Computed values

formula  system  method  remark  ΔE_ads for the molecularly adsorbed state (negative = stable) [eV]
clean TiN(100)  tricarbonyl(trimethylenemethane)ruthenium adsorbed on a full inhibitor layer of iodoethane (bound by EtI → C2H5* + I*; 1.7 per nm²), less one molecule per cell,, 1.78 nm² supercell  optB88-vdW//r²SCAN+rVV10  not checked against measurements; a better pose may have been missed; its electronic state is in doubt  -1.14
OH-covered m-HfO₂(-111) (terminal hydroxyls: 2.3 nm⁻², bridging hydroxyls: 2.3 nm⁻²)  tricarbonyl(trimethylenemethane)ruthenium adsorbed, 1.31 nm² supercell  r²SCAN+rVV10  not checked against measurements  -0.96
methylated amorphous SiO2 (a model of SiOCH), with 2.8 Si-CH3 and 1.4 OH per nm²  bis(N,N'-diisopropylacetamidinato)manganese adsorbed on a full inhibitor layer of (dimethylamino)trimethylsilane (bound by SiMe3(NMe2) + H* → SiC3H9* + C2H7N; 0.7 per nm²), 1.45 nm² cell  ωB97M-V//r²SCAN+rVV10  not checked against measurements; one patch of a glass that a learned potential made; the slab may have a lower form  -1.13
clean (110) surface of tungsten  Hf(NO3)4 adsorbed on a full inhibitor layer of aniline (bound by aniline → C6H6N* + ½ H2; 2.7 per nm²), 1.48 nm² supercell  optB88-vdW//r²SCAN+rVV10  not checked against measurements; the adsorbed precursor is ionized, so this holds only at about one per cell  -1.43
clean (111) surface of copper  (cyclopentadienyl)trimethoxohafnium adsorbed on a full inhibitor layer of aniline (bound by aniline → C6H6N* + ½ H2; 5.4 per nm²), 1.48 nm² supercell  rev-vdW-DF2//r²SCAN+rVV10  not checked against measurements  -0.46
clean (0001) surface of ruthenium  HfCl4 adsorbed on a full inhibitor layer of 1-hexene (bound by BuCHCH2 → C6H11* + ½ H2; 4.4 per nm²), less one molecule per cell,, 1.57 nm² supercell  rev-vdW-DF2//r²SCAN+rVV10  not checked against measurements; it binds more strongly between the inhibitors  -0.60